β-Si3N4, Hf substituting for Si paired with Al substituting for Si by DFT-HSE06 -> E_bind (EF at the VBM, isolated defects minus complex) 0.08 eV, E_bind (EF at midgap, isolated defects minus complex) -0.03 eV, E_bind (neutral defects, isolated defects minus complex) 0.08 eV
monoclinic HfO2 (P2_1/c), Hf vacancy paired with W substituting for Hf by DFT-r2SCAN (remark: W_Hf–v_Hf(-4) may not be converged; W_Hf–v_Hf can rearrange into a lower defect; v_Hf(-4) may not be converged) -> E_bind (W_Hf (q = 0) + V_Hf (q = -4) -> (W_Hf-V_Hf) (q = -4), isolated defects minus complex) 0.26 eV